* Be1 O8 Si1 Ta2 (I-4m2): r2SCAN volume per atom 9.8 Å³ per atom
* K1 S2 Sb1 (C2/c): DD-RSH-CAM with spin-orbit coupling offset of the lowest direct gap above the band gap calculated with DD-RSH-CAM 0.00 eV
* V2MoRe intermetallic (Fm-3m), spin-orbit: if heavy: the Boltzmann equation for a metal (r²SCAN, scaled by Ziman's formula, with PBEsol's spin-orbit correction) ρph(77 K) from Ziman's formula (r2SCAN, with any SOC correction) 0.50 μΩ·cm
* scandium zirconium nitride (Sc3ZrN4) (Pm-3m): r2SCAN total magnetic moment per atom 0.00 μB/atom
* hafnium tin oxide (HfSnO4) (Cmmm): PBEsol rigidity modulus 96 GPa, elastic modulus (E) 248 GPa
* ScAsS (P3m1): r2SCAN enthalpy of formation -1.46 eV/atom
* Ta2Nb2V7Ge (P3m1): r2SCAN mass density 9.02 g/cm^3, E_compound − E_competing phases 20 meV/atom, cohesive energy 5.65 eV/atom, density of states at the Fermi level 0.85 per eV per atom
* Cs1 Nd4 Rb2 Te8 Tl1 (C2/m), temperature: 300: r²SCAN+rVV10 κL along c at 300 K (r2SCAN-BTE) 0.60 W/(m·K)
* (001) Ag3 Au1 Ge2 Mg2 Te8 surface (P-4): r²SCAN+rVV10 γ_surf 0.43 J/m^2
* actinium zirconium niobium oxide (AcZrNbO6) (Pna21): PBE0 calculated Eg (direct) 5.74 eV, calculated band gap including spin-orbit coupling 5.69 eV, mass density 6.74 g/cm^3, E_compound − E_competing phases 28 meV/atom
* Be2B2O5 (Pna21): DD-r²SCANH minimum direct energy gap less the fundamental gap with the dielectric-dependent hybrid DD-r²SCANH 0.46 eV
* Cu2 Ge1 Mg1 O4 (C2/m), temperature: 300: r2SCAN κL along c at 300 K (r2SCAN-BTE) 15.75 W/(m·K)
* cobalt nickel germanide (CoNiGe4) (P4/mmm), spin-orbit: if heavy: anisotropic Eliashberg theory in r²SCAN anisotropic Migdal–Eliashberg critical temperature Tc (r²SCAN, SOC-corrected where applicable) 0.0 K
* Bi2 S2 Te1 (R3m): HSE06 calculated energy band gap 1.33 eV
* Li2La2Pr4Ga intermetallic (I4/mmm): r2SCAN enthalpy of formation -0.12 eV/atom
* Ba1 I2 O6 (P21/c): r²SCAN+rVV10 total magnetic moment per atom 0.00 μB/atom